First-principles data

* CsMgP (P4/nmm, No. 129): PET-OMat-S+D3(BJ) (machine-learned potential) formation enthalpy -0.66 eV atom⁻¹
* scheelite-type SrMoO4 (I41/a): GGA-PBEsol G_VRH 33.89 GPa, aggregate Young's modulus Y (VRH) 87.90 GPa, stiffness matrix element C11 120.2 GPa, stiffness matrix element C12 61.97 GPa, stiffness matrix element C13 46.16 GPa, stiffness matrix element C33 104.5 GPa; vs experiment: shear modulus = 33 GPa, Young's modulus = 87 GPa, C11 = 119 GPa (tetragonal, single crystal, 298 K), C12 = 59.9 GPa (tetragonal), C13 = 44.4 GPa (tetragonal), C33 = 104.19 GPa (single crystal)